Simulation summary

Compound & Symmetry & Theory & Bader volume averaged over Zr sites [Å^3] & Bader volume averaged over Ti sites [Å^3] & Bader volume averaged over Cu sites [Å^3] & Bader volume averaged over Ge sites [Å^3] \\
\hline
ZrTiCu2Ge4 & P4mm & DFT (r2SCAN) & 14.2 & 10.7 & 12.7 & 18.8 \\